{"formula": "cubic BaMnAl3", "sg": "Pm-3m, #221", "xc": "HSE06", "density of states within about 0.4 eV of the Fermi level [states/eV per atom]": 0.268}
{"formula": "trigonal Ca2CdO3", "sg": "P-3m1, #164", "case": "nitrogen substitutional on oxygen (next to 3 Ca and 3 Cd), 1 in every 12 substituted", "xc": "AM05", "net spin moment of the cell [μB]": 1, "largest spin moment on one atom [μB]": 0.535}
{"formula": "tetragonal MgScCo4B4", "sg": "P4/mmm, #123", "case": "neutral cobalt antisite on the boron site (site 1 of 2), 40-site supercell, all Δμ = 0 relative to the elemental phases", "xc": "r2SCAN", "formation energy [eV]": 2.22}
{"formula": "trigonal Mn2PtNi9", "sg": "P-3m1, #164", "case": "(0001) face, thickness t = 6.1 Å", "xc": "PBEsol", "surface energy [J/m²]": 2.40}
{"formula": "Hf5MnRh4", "sg": "P4/mmm", "case": "(110) surface, 9.0 Å film", "xc": "LDA", "magnetic moment [μB per atom]": 0.08}
{"formula": "monoclinic CaFeO2Cl", "sg": "C2/m, #12", "case": "(100) face, thickness t = 14.1 Å", "xc": "HSE06", "remark": "not the ground state; doubtful: it includes the strain energy of another functional's geometry", "surface energy [J/m²]": 0.81}
{"formula": "FeRh4", "sg": "I4/mmm", "case": "neutral N interstitial, 25-atom cell", "xc": "LDA", "remark": "not the ground state", "density of states within about 0.4 eV of the Fermi level [states/eV per atom]": 1.348, "spin polarisation near the Fermi level [%]": 2.88, "net spin moment of the cell [μB]": 11.24, "largest spin moment on one atom [μB]": 2.353}
{"formula": "hexagonal SrCuBi", "sg": "P-6m2, #187", "case": "antimony substitutional on bismuth, 1 in every 8 substituted", "xc": "HSE06", "density of states within about 0.4 eV of the Fermi level [states/eV per atom]": 0.140}
{"formula": "hexagonal CoAl6Ge2", "sg": "P-62m, #189", "case": "(10-10) face, thickness t = 23.0 Å", "xc": "PET-OMat-S (machine-learned potential)", "surface energy [J/m²]": 0.67}
{"formula": "trigonal MnNi3Zn2", "sg": "P-3m1, #164", "case": "aluminum substitutional on nickel (next to 1 Mn and 7 Zn), 1 in every 18 substituted", "xc": "SOGGA", "density of states within about 0.4 eV of the Fermi level [states/eV per atom]": 0.563, "spin polarisation near the Fermi level [%]": -14.91, "largest spin moment on one atom [μB]": 3.291}
{"formula": "Sc4IrPt2Zn", "sg": "R-3m", "case": "La substituting for Sc (8-fold site), 1 in 16", "xc": "HSE06", "substitution energy [eV]": 1.42}
{"formula": "orthorhombic PtTe5", "sg": "Cmmm, #65", "case": "(100) face, thickness t = 4.1 Å", "xc": "r2SCAN", "remark": "doubtful", "work function [eV]": 5.01}
{"formula": "LaPdBi2", "case": "thin (101)-oriented layer, film thickness ~8 Å, plane indexed on the ordered lattice, Pb replacing the outermost Bi atoms", "xc": "HSE06", "density of states within about 0.2 eV of the Fermi level [states/eV per atom]": 0.263}
{"formula": "tetragonal Mg6IrZn", "sg": "I4/mmm, #139", "xc": "SCAN", "density of states within about 0.4 eV of the Fermi level [states/eV per atom]": 0.314}
{"formula": "tetragonal Ta5VSn2", "sg": "P-4m2, #115", "case": "niobium substitutional on vanadium, 1 in every 4 substituted", "xc": "HSE06", "density of states within about 0.4 eV of the Fermi level [states/eV per atom]": 0.794}
{"formula": "cubic Li2MgSi", "sg": "F-43m, #216", "case": "neutral magnesium antisite on the lithium site (next to 4 Li and 4 Si), 64 atoms per supercell", "xc": "r2SCAN", "mean outward shift of the defect site's first shell of neighbours [Å]": 0.052, "largest shift of a host atom [Å]": 0.119}